Hg₂SSe in Cm, +0.8% (010) biaxial strain by DFT (LDA) -> energy relative to the unstrained cell 0.786 meV/atom, mean in-plane stress, positive in tension 0.607 GPa
Pb₄S₂SeTe, 2D slab by DFT-PBEsol -> calculated band gap 1.10 eV
Nb₃S₄Se₄Ta in P3m1, +2.4% (0001) biaxial strain by GFN1-xTB (tight binding) (remark: doubtful: the average over energy may be far from the value at the Fermi level itself, and can even change the other way) -> density of states within about 0.4 eV of the Fermi level 0.961 states/eV per atom
Ag₄Au₃In₅ in Cm, -2.25% (010) biaxial strain by DFT-PBEsol (remark: doubtful) -> energy relative to the unstrained cell 9.309 meV/atom
AsGa₂N in R3m, uniaxially strained by +1.5% along [11̄00] by DFT-PBE -> volume 17.5 Å³ per atom
AlAsIn₂P₂ in P3m1 by DFT-PBE -> elastic constant C13 32.29 GPa, elastic constant C33 122.2 GPa, elastic constant C44 29.51 GPa
HfS₂Se₆Sn₃, 2D slab, in-plane strain: +1.5%, biaxial by PBE0@PBE -> calculated smallest direct gap 1.727 eV
Co5Pt2Cu in P3m1, +1.5% biaxial strain in the (0001) plane, other dimensions held by DFT (LDA) -> density of states within about 0.2 eV of the Fermi level 0.942 states/eV per atom, spin polarisation near the Fermi level -60.04 %, largest spin moment on one atom 1.843 μB
gamma-Li3AsO4 in Pnma by SevenNet-0+D3(BJ) (machine-learned potential) -> volume 10.8 Å³ per atom
Co₂IrSi₄Ti in Pm, under 16 GPa pressure by DFT-PBE -> density of states within about 0.2 eV of the Fermi level 0.653 states/eV per atom
ClF₄K in I4/mcm by DFT-PBEsol -> shear modulus (Hill average) 8.41 GPa, Young's modulus (Hill average) 22.29 GPa, elastic constant C11 26.88 GPa, elastic constant C12 17.46 GPa, elastic constant C13 16.60 GPa
ScTaO4 in I-4m2 by DFT-PBE -> lowest optical phonon at the zone centre (negative if imaginary) 88.38 cm⁻¹
Pt₂TlZn in P4/mmm, lattice parameters set to Pt₂CdZn values by DFT (LDA) -> density of states within about 0.2 eV of the Fermi level 0.383 states/eV per atom, mean Fermi velocity 6.039 10⁵ m/s
SnSiO4 in P-3m1 by MACE-MPA-0 (machine-learned potential) -> volume 22.3 Å³ per atom
Mo₂Se₃Sn₂Te₅ in P3m1 by rev-vdW-DF2 -> density of states within about 0.4 eV of the Fermi level 0.361 states/eV per atom
BiFeLa₂O₆ in R3̄ by DFT-PBE -> net magnetic moment 0.50 μB per atom
O₅TiW in Cc, +1.6% (100) biaxial strain by PBE+U -> hole mass (harmonic mean over directions) 3.184 m_e
IrNi₃Si₄ in Pm by SevenNet-l3i5 (machine-learned potential) -> lowest optical phonon at the zone centre (negative if imaginary) 106.4 cm⁻¹
CdS₃Zn₂ in R3, +2% biaxial strain parallel to (0001), zero out-of-plane strain by Stillinger-Weber (force field) -> energy relative to the unstrained cell 10.22 meV/atom, mean in-plane stress, positive in tension 3.659 GPa
InSe₄V in Pmn2₁, -0.8% (001) biaxial strain by PBE+D3(BJ) -> energy relative to the unstrained cell 1.047 meV/atom, mean in-plane stress, positive in tension -0.841 GPa
GeO₄Zr in Cmmm by DFT-PBE (remark: doubtful) -> mean electronic relative permittivity 4.968, long-wavelength refractive index (mean over directions) 2.229
CdTe₅Zn₄ in I4̄m2 by DFT-PBE -> density 5.455 g/cm³, mean distance to the nearest neighbour 2.699 Å, lattice constant a 4.431 Å, lattice constant c 31.38 Å, mean distance from the Te site to its 4 nearest neighbours 2.716 Å
Cd₃HgSTe₃ in Pm by DFT-r2SCAN -> calculated band gap 0.24 eV
Pb2SSe in P4/mmm, +1.2% biaxial strain in the (001) plane by PET-MAD-S 1.6 (machine-learned potential) -> energy relative to the unstrained cell 3.227 meV/atom, mean in-plane stress, positive in tension 1.482 GPa